DFT results

orthorhombic HfZrBi (Pnma)
functional: r²SCAN+SOC
remark: doubtful: it includes the strain energy of another functional's geometry
E_f: -0.27 eV per atom